Within PBEsol, Al2PSb (R3m) (at 2 GPa) is found to have a volume of 23.9 Å³ per atom.

Within PBE, TlNaCl₂ (P4/mmm) is found to have a volume of 25.9 Å³ per atom.